First-principles data

## Au$_{2}$Cs$_{3}$I in C2/c
HSE06 results
E$_{form}$: -0.8 eV/atom